First-principles data

1. amorphous InGaZnO4 (cooled at 3 K/ps), O atom (bonded to 1 In, 1 Ga and 1 Zn; 3.88 Å from the defect) at an O vacancy holding one H (charge -1; as H on metal; the missing O was bonded to 2 In and 1 Zn; nearest metals In at 1.8 Å, In at 1.8 Å, Zn at 2.0 Å, Ga at 3.0 Å and Ga at 3.4 Å): LAK on r2SCAN geometries (remark: such values missed their lab check; a learned potential made the glass; metals trap two of the electrons, and in HSE06 such forms are almost never as stable as charge +1) electric quadrupole coupling constant C_Q of the O-17 nucleus 3.74 MHz
2. non-crystalline In–Ga–Zn oxide with [In]:[Ga]:[Zn] = 3:1:2, O atom (bonded to 2 In and 1 Zn; 3.40 Å from the defect) at interstitial H (charge +1; as a hydroxyl; nearest metals Zn at 2.3 Å, Ga at 2.4 Å, Zn at 2.7 Å, In at 2.8 Å and Ga at 2.9 Å): HSE06 on r2SCAN geometries (remark: such values missed their lab check; a learned potential made the glass) electric quadrupole coupling constant C_Q of the O-17 nucleus 5.39 MHz
3. non-crystalline In–Ga–Zn oxide with [In]:[Ga]:[Zn] = 4:2:3, O atom (bonded to 2 In and 2 Zn at 2.03 to 2.20 Å), defect-free, quenched sample 5: r2SCAN with semicore states (remark: such values missed their lab check; a learned potential made the glass) electric quadrupole coupling constant C_Q of the O-17 nucleus -1.81 MHz
4. non-crystalline In–Ga–Zn oxide with [In]:[Ga]:[Zn] = 1:3:2, O atom (bonded to 2 Ga and 2 Zn; 3.81 Å from the defect) at an O vacancy (charge 0; the missing O was bonded to 2 In, 1 Ga and 1 Zn; nearest metals In at 1.8 Å, In at 1.9 Å, Ga at 2.2 Å, Zn at 2.5 Å and Ga at 3.6 Å): HSE06 on r2SCAN geometries (remark: such values missed their lab check; a learned potential made the glass) electric quadrupole coupling constant C_Q of the O-17 nucleus -2.96 MHz